First-principles data

At the DFT-PBEsol level, CsNaLi2Te2 [P4mm] shows a low-frequency dielectric constant of 8.9.